First-principles data

At the DFT-PBEsol level, Sn4PbSeTe4 [I4/mmm] ((001) in-plane biaxial strain of +2%) shows a lattice constant a of 4.507 Å, a lattice constant c of 31.22 Å, a density of 6.657 g/cm³, a mean distance to the nearest neighbour of 3.091 Å, a shortest distance from Se to its first shell of neighbours of 2.993 Å and a longest distance from Se to its first shell of neighbours of 3.187 Å.